LDA gives Se [P3121] (+1.5% biaxial strain in the (0001) plane) an energy difference ΔE with respect to the unstrained lattice of 0.708 meV per atom and a ⟨σ<sub>∥</sub>⟩ (tension positive) of 0.627 GPa.
r²SCAN+rVV10 predicts that 2H-WSe2 [P63/mmc] (+2.4% biaxial strain in the (0001) plane) has an energy difference ΔE with respect to the unstrained lattice of 16.98 meV per atom and a ⟨σ<sub>∥</sub>⟩ (tension positive) of 5.338 GPa.